DFT results

Within rev-vdW-DF2//r2SCAN+rVV10, the reaction SiH3Me → SiH2Me* + H* (opening one of the surface's Si-O bonds; SiH3Me = methylsilane) on dried amorphous SiO2, with strained, exposed Si and 1.4 free OH per nm² (1.45 nm² cell) (remark: r2SCAN+rVV10 missed its lab check on barriers; one patch of a glass that a learned potential made; the slab has a lower form) is found to have an Ea from the adsorbed state of 0.29 eV and a transition-state energy referenced to the reactants at infinite separation of -0.09 eV.